DFT results

Y2O2Te (I4/mmm, tetragonal) | r2SCAN+rVV10 | volume 19 Å³/atom